DFT results

With DFT-PBEsol, we obtain for YFe2SiC (Cmcm) (wavelength: 633, thickness: 10) a C* value in CIELAB colour space of 1, a solar absorptivity of a planar surface of 47 %, a daylight transmission through a film of thickness 10 nm of 26 % and a width of the hyperbolic energy window of 0.00 eV.
With r2SCAN+rVV10, we obtain for KP₂Rh₂ (No. 139) (wavelength: 633, thickness: 10) a C* value in CIELAB colour space of 11, a solar absorptivity of a planar surface of 60 %, a visible light transmission (VLT) at 10 nm film thickness of 41 %, a width of the hyperbolic energy window of 0.22 eV and a reflectance contrast between polarisations at 633 nm of 2 points.
Calculations on CInZr₂ MAX phase (No. 194) (wavelength: 450, thickness: 10) with DFT-PBEsol yield a C* value in CIELAB colour space of 5, a solar absorptivity of a planar surface of 48 %, a visible light transmission (VLT) at 10 nm film thickness of 23 %, a width of the hyperbolic energy window of 0.00 eV and a reflectance contrast between polarisations at 450 nm of 7 points.
With DFT-PBEsol, we obtain for CaCo₂Si₂ (No. 139) (wavelength: 633, thickness: 10) a C* value in CIELAB colour space of 6, a solar absorptivity of a planar surface of 46 %, a daylight transmission through a film of thickness 10 nm of 36 % and a width of the hyperbolic energy window of 0.00 eV.
Calculations on MgNbPt (F-43m) (wavelength: 633, thickness: 10) with DFT-PBE yield a C* value in CIELAB colour space of 21, a solar absorptivity of a planar surface of 45 %, a visible light transmission (VLT) at 10 nm film thickness of 21 %, a width of the hyperbolic energy window of 0.00 eV and a reflectance contrast between polarisations at 633 nm of 0 points.
With DFT-r2SCAN, we obtain for Pd5InGe (P4/mmm) (wavelength: 1550, thickness: 10) a C* value in CIELAB colour space of 3, a solar absorptivity of a planar surface of 37 %, a visible light transmission (VLT) at 10 nm film thickness of 21 %, a width of the hyperbolic energy window of 0.00 eV and a reflectance contrast between polarisations at 1550 nm of 5 points.
Calculations on AuHgNa₄ (No. 97) (wavelength: 633, thickness: 10) with DFT-PBEsol yield a C* value in CIELAB colour space of 9, a solar absorptivity of a planar surface of 22 %, a visible light transmission (VLT) at 10 nm film thickness of 63 %, a width of the hyperbolic energy window of 0.00 eV and a reflectance contrast between polarisations at 633 nm of 20 points.
With DFT-r2SCAN, we obtain for P₂Ru₂Sr (No. 139) (wavelength: 633, thickness: 10) a C* value in CIELAB colour space of 8, a solar absorptivity of a planar surface of 55 %, a visible light transmission (VLT) at 10 nm film thickness of 36 %, a width of the hyperbolic energy window of 0.00 eV and a reflectance contrast between polarisations at 633 nm of 4 points.